Calculated properties

With r2SCAN+rVV10, we obtain for C2H6O (Pc) a gap slope with pressure of 331 meV/GPa, a calculated gap slope with log volume of -3.34 eV, a calculated least direct gap slope with log volume of -3.55 eV and a hydrostatic bulk modulus of 10.1 GPa.